PBEsol on HSE06 bands + SOC gives tetragonal YScIn2N4 (P4mm) an electron mobility at 300 K (along the stress) of 0.001 cm²/(V s), a hole mobility at 300 K (mean over directions) of 70.46 cm²/(V s), a hole mobility at 300 K (in the basal plane) of 49.74 cm²/(V s), a hole mobility at 300 K (along c) of 111.9 cm²/(V s), a hole mobility at 300 K (along the stress) of 111.9 cm²/(V s) and a hole mobility at 300 K (across the stress, on average) of 49.74 cm²/(V s).

PBEsol on HSE06 bands + SOC predicts that orthorhombic ordered Si0.5Sn0.5 (Imm2) (ε_[001] = -1.5%, uniaxial) (remark: doubtful) has an electron mobility at 300 K (along the stress) of 3401 cm²/(V s).